DFT results

CsThPS [Pnma] | r²SCAN | density: 5.43 g/cm³ | cohesive energy: 4.87 eV/atom
SrMg<sub>5</sub>N<sub>4</sub> [R3m, No. 160] | r²SCAN | density: 3.25 g/cm³ | cohesive energy: 3.76 eV/atom
Y<sub>2</sub>Hf<sub>2</sub>O<sub>7</sub> (yttrium hafnate) [Cc, No. 9] | r²SCAN | density: 7.50 g/cm³ | cohesive energy: 7.57 eV/atom
Ac<sub>2</sub>CrH<sub>6</sub> [Fm-3m, No. 225] | r²SCAN | density: 7.48 g/cm³ | energy above competing phases: 154 meV/atom | cohesive energy: 3.17 eV/atom
Gd3Pd7P4 [C2/m] | r²SCAN | density: 9.43 g/cm³ | energy above competing phases: 10 meV/atom | cohesive energy: 4.92 eV/atom | states at Fermi level: 0.56 per eV per atom
Cr3O2F4 [P21/c] | r2SCAN+U | density: 4.36 g/cm³
marcasite iron ditelluride | GGA-PBE | density: 8.06 g/cm³ | energy above competing phases: -126 meV/atom | cohesive energy: 3.42 eV/atom [experiment: density 8.092 g/cm³ (frohbergite, 298 K, X-ray cell volume), cohesive energy 3.02 eV per atom (atomization enthalpy at 298 K, from formation enthalpy)]
Mn<sub>3</sub>Rh<sub>4</sub>Ge [I4/mmm, No. 139] | r²SCAN | density: 9.73 g/cm³ | energy above competing phases: -3 meV/atom | cohesive energy: 4.96 eV/atom | states at Fermi level: 0.52 per eV per atom
AgRhP<sub>2</sub>S<sub>6</sub> [P-31c, No. 163] | r2SCAN+rVV10 | density: 3.83 g/cm³ | cohesive energy: 3.81 eV/atom
rock salt lithium chloride | r²SCAN | density: 2.10 g/cm³ | energy above competing phases: -2023 meV/atom [experiment: density 2.07 g/cm³ (theoretical density)]
Ta2GaC MAX phase [P63/mmc] | r²SCAN | density: 12.99 g/cm³ | energy above competing phases: -13 meV/atom | states at Fermi level: 0.37 per eV per atom [experiment: density 13.05 g/cm³ (theoretical density from lattice parameters)]
InCl<sub>3</sub> (indium(III) chloride) [Cmc2<sub>1</sub>, No. 36] | GGA-PBE | density: 2.84 g/cm³ | energy above competing phases: -269 meV/atom | cohesive energy: 2.81 eV/atom [experiment: InCl3 (C2/m): density 3.46 g/cm³ (298 K), cohesive energy 2.92 eV per atom (heats of formation)]
Ba<sub>3</sub>O(CO<sub>4</sub>) [I4/mcm, No. 140] | r²SCAN | density: 6.03 g/cm³ | energy above competing phases: 57 meV/atom | cohesive energy: 5.63 eV/atom
Ca<sub>3</sub>La<sub>2</sub>Fe<sub>3</sub>O<sub>12</sub> [P-1, No. 2] | r²SCAN | density: 5.17 g/cm³ | energy above competing phases: -1 meV/atom | cohesive energy: 5.74 eV/atom
LuCoGa<sub>4</sub>Al [P4/mmm, No. 123] | r²SCAN | density: 7.83 g/cm³ | energy above competing phases: 38 meV/atom | cohesive energy: 3.85 eV/atom | states at Fermi level: 0.27 per eV per atom
MnAsO<sub>4</sub> (manganese(III) arsenate) [P-1, No. 2] | r2SCAN+U | density: 3.88 g/cm³
TlSnSbO6 [P-421m] | r2SCAN+rVV10 | density: 7.93 g/cm³ | cohesive energy: 4.34 eV/atom
Pb<sub>7</sub>S<sub>2</sub>Br<sub>10</sub> [Pm, No. 6], no spin | GGA-PBE | density: 5.82 g/cm³ | cohesive energy: 2.95 eV/atom [experiment: Pb7S2Br10 (hexagonal, P63/m): density 6.77 g/cm³ (directly measured)]
SrSiF<sub>6</sub> (strontium fluorosilicate) [R-3, No. 148] | r²SCAN | density: 4.10 g/cm³ | energy above competing phases: -106 meV/atom | cohesive energy: 5.28 eV/atom
GdIn [P4/mmm, No. 123] | r²SCAN | density: 8.40 g/cm³ | energy above competing phases: -60 meV/atom | cohesive energy: 3.82 eV/atom | states at Fermi level: 0.60 per eV per atom
NaBiO<sub>2</sub> [Pm, No. 6] | rev-vdW-DF2 | density: 7.15 g/cm³ | energy above competing phases: 53 meV/atom
cubic inverse perovskite Ca<sub>3</sub>SiO | r²SCAN | density: 2.64 g/cm³ | cohesive energy: 4.39 eV/atom
NbTcO<sub>4</sub> [I4<sub>1</sub>md, No. 109] | r²SCAN | density: 6.24 g/cm³ | energy above competing phases: 8 meV/atom | cohesive energy: 6.31 eV/atom
Mn<sub>5</sub>NiGa<sub>3</sub> [C2/m, No. 12] | GGA-PBE | density: 7.75 g/cm³ | energy above competing phases: 65 meV/atom | cohesive energy: 3.67 eV/atom | states at Fermi level: 0.80 per eV per atom
barium hexafluorostannate [#225] | GGA-PBE | density: 3.16 g/cm³ | energy above competing phases: -143 meV/atom | cohesive energy: 4.58 eV/atom
Th<sub>2</sub>Fe<sub>11</sub>Co<sub>6</sub> [R-3m, No. 166] | r²SCAN | density: 9.14 g/cm³ | energy above competing phases: 102 meV/atom | cohesive energy: 4.87 eV/atom | states at Fermi level: 0.54 per eV per atom
U<sub>2</sub>TaC<sub>3</sub> [R-3m, No. 166] | r²SCAN | density: 14.32 g/cm³ | cohesive energy: 7.44 eV/atom | states at Fermi level: 0.857 per eV per atom
AgAuF<sub>6</sub> [P2<sub>1</sub>/c, No. 14] | r2SCAN+rVV10 | density: 5.74 g/cm³ | energy above competing phases: 15 meV/atom | cohesive energy: 2.73 eV/atom
Ba3FeIrO7 [I4mm] | r²SCAN | density: 7.49 g/cm³ | cohesive energy: 5.31 eV/atom | states at Fermi level: 0.274 per eV per atom
Si<sub>3</sub>KrO<sub>6</sub> [I4<sub>1</sub>/amd, No. 141] | r²SCAN | density: 2.82 g/cm³ | cohesive energy: 5.73 eV/atom
TiB12 [Fm-3m] | GGA-PBE | density: 2.97 g/cm³ | energy above competing phases: 149 meV/atom | cohesive energy: 6.27 eV/atom | states at Fermi level: 0.14 per eV per atom
Cr(OH)S [I4<sub>1</sub>md, No. 109] | GGA-PBE | density: 3.37 g/cm³ | energy above competing phases: 65 meV/atom | cohesive energy: 4.19 eV/atom